Computed values

Nb₂WSi₂ in P4/mbm was studied in revTPSS, where its mean density of states in a window of roughly ±0.4 eV centred on EF equals 0.588 states/eV per atom.